formula & space group & system & functional & remark & result \\
\hline
α-cristobalite SiO2(101) surface with 4.9 single silanol groups per nm² & - & C atom (in a molecule with no bond to the surface; bonded to 3 H and C; one of 3 alike) of intact adsorbed tBuCOOH, at a coverage of 0.61/nm² & PBEsol ΔSCF on r2SCAN+rVV10 geometries & not checked against measurements & core-level C 1s binding-energy shift (relative to C bonded to 3 H and C in gaseous tBuCOOH, a mean over 3 such atoms) -0.07 eV \\
adsorbed (CH3)2NNH2 splitting into adsorbed N(CH3)2 and NH2 on Ru(0001) predosed with 1.3 PhEt per nm² & - & 1.59 nm² cell, PhEt: ethylbenzene & harmonic transition-state theory on rev-vdW-DF2 & this method missed its lab check on clean surfaces' barriers; may be too fast, as any rise to the separated fragments isn't counted & 200 °C forward rate constant, log10(k/s⁻¹) 10.2; 300 °C forward rate constant, log10(k/s⁻¹) 10.8; 400 °C forward rate constant, log10(k/s⁻¹) 11.2 \\
Ge(GeH3)(OH)2-GeH3 + F⁻ reaction in water (Ge-Ge cleavage, Ge cluster model) & - & plus 6 explicit H2O, etchant conc. 1 M, proceeding associatively & ωB97M-V/SMD//B3LYP-D4 & this method missed its lab check; ωB97M-V's barriers for Ge and SiGe are far above those from measured etch rates & Gibbs energy of activation at 25 °C taken as the largest increase from the reactants or any preceding minimum 105.7 kJ mol⁻¹; log10 of the Eyring rate constant per bond (s⁻¹) at 25 °C and 1 M etchant -5.7; decimal logarithm of the second-order Eyring rate coefficient per bond in dm³ mol⁻¹ s⁻¹ at 25 °C and infinite dilution -5.7 \\
monoclinic hafnium oxide & - & aluminum dopant on a hafnium site next to a tin dopant on a hafnium site, charge 0, spin 1/2, about C1 symmetry, nucleus: Sn with 7 O at 2.03 to 2.37 Å, part of the defect, 2.28 Å from the atom with the most spin & DD-PBE0 on HSE06 geometries & a lower, rearranged state exists & spin density integrated over the atom's Voronoi cell -0.005 electrons \\
bare, unpassivated NiSi(010) (space group No. 62, Pnma setting, b shortest) & - & O atom (bonded to C; O-C 1.16 Å; one of 3 alike) of intact adsorbed Ni(CO)4, at a coverage of 0.89/nm² & PBEsol ΔSCF on r2SCAN+rVV10 geometries & its lab check passed, but had no case like this; the thin slab distorts; the surface is metastable, as it has a lower form; partly dissociated, with a bond stretched by over 18%; at best metastable, as a reacted form is lower & BE(O 1s) relative to the Fermi edge with single-line experimental calibration 532.00 eV \\
wurtzite AlN & P63mc & Ca on Al's site, charge 0, spin 1/2, about Cs symmetry, nucleus: Al with 4 N at 1.87 to 1.90 Å, 4.53 Å from the atom with the most spin, mean of 2 alike & DD-PBE0 on HSE06 geometries & the isotropic part lacks core polarization & isotropic hyperfine parameter a for ²⁷Al 2.56 MHz; axial part b of the aluminum-27 hyperfine interaction (A∥ = A_iso + 2b) 1.65 MHz \\
corundum (alumina) & - & zinc dopant on an aluminum site next to a zinc dopant on an aluminum site, charge +1, spin 3/2, about C1 symmetry, nucleus: O with 3 Al at 1.85 to 1.97 Å and 1 Zn at 2.07 Å, 2.69 Å from the atom with the most spin & HSE06 & the ground state is unsure & ¹⁷O A-tensor eigenvalue of smallest magnitude 2.43 MHz; intermediate-magnitude principal value of the ¹⁷O hyperfine tensor 3.19 MHz; ¹⁷O HFC principal value Aii (greatest in magnitude) -32.4 MHz; core contribution to the ¹⁷O Fermi contact term 10.1 MHz \\
interstitial H in amorphous Sn-Zn oxide (Sn:Zn = 2:1) & - & charge +1, as a hydroxyl whose O is bonded to Zn at 2.07 Å, Sn at 2.15 Å, Zn at 2.22 Å, with the next O 2.26 Å from H & r2SCAN & a learned potential made the glass; this method's wavenumbers just missed their lab check & harmonic O–H bond-stretching wavenumber 3648 cm⁻¹; bond length d(O-H) 0.970 Å; net Bader charge of H 0.58 e \\
H adsorbed on clean cubic TaN(100), coverage 5.2 nm⁻² & - & removal of one surface atom as TaH(g), 0.77 nm² supercell & RPBE//r2SCAN+rVV10 & not checked against measurements; an upper bound; r2SCAN+rVV10's magnetism here may be an artefact; the slab may be too thin; the starting surface has a lower form & removal energy at the easiest site found, with any ligands taken from the surface 7.71 eV \\
B3 aluminum arsenide & - & aluminum monovacancy next to an interstitial hydrogen atom, q = -2, C3v & HSE06 at r2SCAN's lattice & - & d(H–As) at the defect (64-atom host supercell, 1 k-point) 1.511 Å \\
interstitial O near the Al2O3/In0.5Ga0.5As(001) interface, the In0.5Ga0.5As being As-terminated & - & 2.9 Å into the amorphous Al2O3 from interface 1, the upper As-terminated (001) face of In0.5Ga0.5As against Al2O3, bonded to 3 Al at charge -2 & HSE06 & one site in one model; shallow levels aren't counted; includes a wider rearrangement of the stack; the defect moves or rebonds away from this site & stable charge state across the In0.5Ga0.5As band gap -2 e \\
H-passivated Si(110) (one H per top-layer Si) after substitution of F for H at 2.4 nm⁻² & - & recoil ejection of SiF from the surface, single trajectory, recoil energy 10.07 eV, whole SiF group kicked along the outward surface normal, 3 Si–Si bonds to the surface, group's Si atom 1.31 Å below the topmost atom, 1.25 nm² cell, 0 K & r2SCAN molecular dynamics & - & outward z-displacement of SiF at time 8.34 fs 0.53 Å; outward z-displacement of SiF at time 17.09 fs 1.03 Å; outward z-displacement of SiF at time 27.59 fs 1.56 Å; outward z-displacement of SiF at time 39.59 fs 2.05 Å; outward z-displacement of SiF at time 53.09 fs 2.51 Å; outward z-displacement of SiF at time 71.09 fs 3.02 Å \\